amorphous SiBCN with 8% H (modelled as Si28B24N54C8H10), reaction B-N + CH3OH → B-OCH3 + H-N of one molecule with one B-N bond, at one 1.43 Å bond picked as typical, with the attacked B bonded to 2 N and 1 C, and the leaving N to 2 B and 1 Si at angles of 107° and 120° to the bond; r²SCAN+rVV10 (remark: the glass is a bond-switching model; this glass's gap and easiest reactions may be those of defects; the highest of 2 saddles; the H passes by way of another atom; the attacked bond doesn't fully break); theoretical gap of the cell at Γ (at the transition state): 2.13 eV
a-SrTiO₃, reaction Sr-O + NH3 → Sr-NH2 + H-O of one molecule with one Sr-O bond, at one 2.5 Å bond picked as typical, with the attacked Sr bonded to 8 O, and the leaving O to 1 Ti and 4 Sr at angles of 87°, 95°, 104° and 105° to the bond; PBE0-D3(BJ) on r²SCAN+rVV10 geometries (remark: a learned potential made the glass); theoretical gap of the cell at Γ (before the molecule comes): 5.65 eV; theoretical gap of the cell at Γ (with the molecule beside it, before it reacts): 5.60 eV
amorphous hydrogenated silicon-rich nitride (SiN:H) with 13 atomic percent hydrogen (simulation cell Si₅₂N₅₆H₁₆), reaction Si-H + HBr → Si-Br + H2 of one molecule with one Si-H bond, at one 1.5 Å bond picked for a low transition state and for a low product, with the attacked Si bonded to 1 H, 2 N and 1 Si, and the leaving H to 1 Si; PBE0-D3(BJ) on r²SCAN+rVV10 geometries (remark: the glass is a bond-switching model); theoretical gap of the cell at Γ (before the molecule comes): 4.08 eV; theoretical gap of the cell at Γ (with the molecule beside it, before it reacts): 4.08 eV; theoretical gap of the cell at Γ (at the transition state): 3.85 eV; theoretical gap of the cell at Γ (in the product): 4.06 eV
a-Na₂Si₂O₅, reaction Na-O + HF → Na-F + H-O of one molecule with one Na-O bond, single Na–O bond (2.2 Å) chosen for low TS and product energies, attacked Na with 3 O neighbours, leaving O with 1 Si and 2 Na neighbours at angles of 87° and 145° to the bond; PBE0-D3(BJ) on r²SCAN+rVV10 geometries (remark: a learned potential made the glass; the molecule falls apart with no barrier); theoretical gap of the cell at Γ (in the product): 6.05 eV
a-ZnSnO₃, reaction Sn-O + H2O → Sn-OH + H-O of one molecule with one Sn-O bond, at one 2.15 Å bond between the attacked Sn (bonded to 6 O) and the leaving O (bonded to 2 Sn and 1 Zn, at 102° and 103° to the bond), selected for its low transition state; PBE0-D3(BJ) on r²SCAN+rVV10 geometries (remark: a learned potential made the glass; the attacked bond doesn't fully break); theoretical gap of the cell at Γ (at the transition state): 3.28 eV; theoretical gap of the cell at Γ (in the product): 3.26 eV
borophosphosilicate glass (Si₂₈B₆P₄O₇₅, B:P:Si = 3:2:14), reaction P-O + CH3OH → P-OCH3 + H-O of one molecule with one P-O bond, one representative bond, r = 1.59 Å, attacked atom P (neighbors O ×4), leaving atom O (neighbors P ×1, Si ×1, bond angle 129°); r²SCAN+rVV10 (remark: the glass is a bond-switching model); theoretical gap of the cell at Γ (before the molecule comes): 5.71 eV; theoretical gap of the cell at Γ (with the molecule beside it, before it reacts): 5.11 eV; theoretical gap of the cell at Γ (in the product): 5.72 eV
a-HfSiO₄, reaction Hf-O + HBr → Hf-Br + H-O of one molecule with one Hf-O bond, for a single site chosen for its low-energy transition state, bond length 2.01 Å, the Hf under attack bound to 6 O and the departing O to 1 Si and 1 Hf at 103° to that bond; r²SCAN+rVV10 (remark: a learned potential made the glass); theoretical gap of the cell at Γ (before the molecule comes): 4.76 eV
a-TiO₂, reaction Ti-O + HCl → Ti-Cl + H-O of one molecule with one Ti-O bond, one typical bond, r = 1.92 Å, θ(Ti–O–Ti) = 102°/160° to it, nearest neighbors of attacked Ti: 6 O, of leaving O: 3 Ti; PBE0-D3(BJ) on r²SCAN+rVV10 geometries (remark: a learned potential made the glass; the molecule splits at another bond first; the attacked bond doesn't fully break); theoretical gap of the cell at Γ (in the product): 4.65 eV
amorphous TeO2, reaction Te-O + HF → Te-F + H-O of one molecule with one Te-O bond, at one 1.91 Å bond picked as typical, with the attacked Te bonded to 3 O, and the leaving O to 2 Te at an angle of 131° to the bond; PBE0-D3(BJ) on r²SCAN+rVV10 geometries (remark: a learned potential made the glass; the molecule splits at another bond first; the attacked bond doesn't fully break); theoretical gap of the cell at Γ (in the product): 4.67 eV
amorphous Zr2Al2O7, reaction Al-O + HCl → Al-Cl + H-O of one molecule with one Al-O bond, at one 1.81 Å bond picked as typical, with the attacked Al bonded to 5 O, and the leaving O to 1 Al and 2 Zr at angles of 101° and 125° to the bond; PBE0-D3(BJ) on r²SCAN+rVV10 geometries (remark: a learned potential made the glass); theoretical gap of the cell at Γ (before the molecule comes): 5.81 eV
amorphous Ga2O3, reaction Ga-O + H2S → Ga-SH + H-O of one molecule with one Ga-O bond, at one 1.88 Å bond picked as typical, with the attacked Ga bonded to 4 O, and the leaving O to 3 Ga at angles of 123° and 136° to the bond; PBE0-D3(BJ) on r²SCAN+rVV10 geometries (remark: a learned potential made the glass); theoretical gap of the cell at Γ (before the molecule comes): 4.52 eV
non-crystalline SiO₂ with 1 mol of OH per 6 mol of Si (simulation cell Si₃₆O₇₅H₆), reaction Si-OH + H2S → Si-SH + H2O of one molecule with one Si-OH bond, single typical site, bond length 1.61 Å, target Si coordination: 4 O, leaving O coordination: 1 H and 1 Si, angle to the bond at O: 117°; PBE0-D3(BJ) on r²SCAN+rVV10 geometries (remark: the glass is a bond-switching model); theoretical gap of the cell at Γ (before the molecule comes): 8.18 eV; theoretical gap of the cell at Γ (with the molecule beside it, before it reacts): 5.91 eV; theoretical gap of the cell at Γ (in the product): 6.46 eV
a-Si:H with C_H = 10 at.% (simulation cell: H₁₂Si₁₀₈), reaction Si-H + HBr → Si-Br + H2 of one molecule with one Si-H bond, for a typical Si–H bond of 1.5 Å, d(Si–H) = 1.50 Å and d(Si–Si) = 2.33, 2.35, 2.48 Å at the attacked Si, departing H coordinated to 1 Si; PBE0-D3(BJ) on r²SCAN+rVV10 geometries (remark: a learned potential made the glass); theoretical gap of the cell at Γ (before the molecule comes): 2.23 eV; theoretical gap of the cell at Γ (with the molecule beside it, before it reacts): 2.23 eV; theoretical gap of the cell at Γ (at the transition state): 2.22 eV; theoretical gap of the cell at Γ (in the product): 2.21 eV
a-As₂Se₃, reaction As-Se + HF → As-F + H-Se of one molecule with one As-Se bond, representative scissile bond of 2.41 Å, attacked As center 3-fold coordinated by Se, departing Se 2-fold by As with a bond angle of 94°; PBE0-D3(BJ) on r²SCAN+rVV10 geometries (remark: a learned potential made the glass; the highest of 2 saddles); theoretical gap of the cell at Γ (at the transition state): 2.42 eV
a-GeSe₂, reaction Ge-Se + H2 → Ge-H + H-Se of one molecule with one Ge-Se bond, representative scissile bond of 2.37 Å, attacked Ge center 4-fold coordinated by Se, departing Se 2-fold by Ge with a bond angle of 98°; PBE0-D3(BJ) on r²SCAN+rVV10 geometries (remark: a learned potential made the glass); theoretical gap of the cell at Γ (before the molecule comes): 2.25 eV; theoretical gap of the cell at Γ (with the molecule beside it, before it reacts): 2.25 eV; theoretical gap of the cell at Γ (at the transition state): 2.26 eV; theoretical gap of the cell at Γ (in the product): 2.27 eV
amorphous carbon hydrogenated to 36 at.% H (model composition C₉₆H₅₄), reaction C=C + HCl → C(Cl)-CH of one molecule with one C=C bond, representative 1.36 Å C=C bond, attacked C with 3 C neighbours, partner C with 3 C neighbours at 117° and 117° to the double bond; PBE0-D3(BJ) on r²SCAN+rVV10 geometries (remark: the glass is a bond-switching model; the molecule is no longer intact at the start); theoretical gap of the cell at Γ (with the molecule beside it, before it reacts): 2.29 eV
amorphous Y2Si2O7, reaction Si-O + NH3 → Si-NH2 + H-O of one molecule with one Si-O bond, at one 1.61 Å bond picked for a low transition state, with the attacked Si bonded to 4 O, and the leaving O to 1 Si and 2 Y at angles of 120° and 130° to the bond; PBE0-D3(BJ) on r²SCAN+rVV10 geometries (remark: a learned potential made the glass; the attacked bond doesn't fully break); theoretical gap of the cell at Γ (in the product): 6.84 eV
amorphous Hf2Si2O5N2, reaction Hf-O + HBr → Hf-Br + H-O of one molecule with one Hf-O bond, at one 2.02 Å bond picked for a low transition state, with the attacked Hf bonded to 3 O and 2 N, and the leaving O to 1 Si and 1 Hf at an angle of 104° to the bond; PBE0-D3(BJ) on r²SCAN+rVV10 geometries (remark: a learned potential made the glass); theoretical gap of the cell at Γ (before the molecule comes): 4.96 eV; theoretical gap of the cell at Γ (with the molecule beside it, before it reacts): 4.98 eV
amorphous Al3O3N, reaction Al-O + HCl → Al-Cl + H-O of one molecule with one Al-O bond, at one 1.81 Å bond picked for a low transition state, with the attacked Al bonded to 4 O and 1 N, and the leaving O to 3 Al at angles of 102° and 130° to the bond; PBE0-D3(BJ) on r²SCAN+rVV10 geometries (remark: a learned potential made the glass; the molecule falls apart with no barrier; the attacked bond doesn't fully break); theoretical gap of the cell at Γ (in the product): 5.41 eV
SiOₓ glass (x = 1.5, simulated as Si₄₄O₆₆), reaction Si-Si + H2 → Si-H + H-Si of one molecule with one Si-Si bond, a 2.36-Å bond chosen so that both the transition state and the product are low in energy, with 2 O and 2 Si on the attacked Si and 2 O and 2 Si on the leaving Si at 100°, 101° and 108° to the bond; PBE0-D3(BJ) on r²SCAN+rVV10 geometries (remark: the glass is a bond-switching model); theoretical gap of the cell at Γ (before the molecule comes): 4.58 eV; theoretical gap of the cell at Γ (with the molecule beside it, before it reacts): 4.67 eV; theoretical gap of the cell at Γ (in the product): 5.08 eV
a-SnO₂, reaction Sn-O + HBr → Sn-Br + H-O of one molecule with one Sn-O bond, one typical bond, r = 2.06 Å, θ(Sn–O–Sn) = 119°/131° to it, nearest neighbors of attacked Sn: 5 O, of leaving O: 3 Sn; r²SCAN+rVV10 (remark: a learned potential made the glass; the molecule falls apart with no barrier); theoretical gap of the cell at Γ (in the product): 0.88 eV
a-GeSe, reaction Ge-Se + NH3 → Ge-NH2 + H-Se of one molecule with one Ge-Se bond, for a single 2.43 Å bond selected for its low transition-state energy, attacked Ge coordinated by 2 Se and 2 Ge, leaving Se by 2 Ge, Ge–Se–Ge angle 94°; PBE0-D3(BJ) on r²SCAN+rVV10 geometries (remark: a learned potential made the glass; the highest of 2 saddles); theoretical gap of the cell at Γ (at the transition state): 1.77 eV
amorphous InGaZnO4, reaction Zn-O + NH3 → Zn-NH2 + H-O of one molecule with one Zn-O bond, at one 1.97 Å bond picked for a low transition state, with the attacked Zn bonded to 5 O, and the leaving O to 2 Zn, 1 Ga and 1 In at angles of 91°, 104° and 148° to the bond; PBE0-D3(BJ) on r²SCAN+rVV10 geometries (remark: a learned potential made the glass; the attacked bond doesn't fully break; a higher saddle may lie on the way); theoretical gap of the cell at Γ (at the transition state): 3.37 eV
a-GeS₂, reaction S-S + H2O → S-OH + H-S of one molecule with one S-S bond, bond length 2.06 Å at one typical site, S under attack bonded to 1 S and 1 Ge, leaving S to 1 S and 1 Ge, inclined 102° to the bond; PBE0-D3(BJ) on r²SCAN+rVV10 geometries (remark: a learned potential made the glass); theoretical gap of the cell at Γ (before the molecule comes): 2.72 eV; theoretical gap of the cell at Γ (with the molecule beside it, before it reacts): 2.81 eV; theoretical gap of the cell at Γ (in the product): 2.70 eV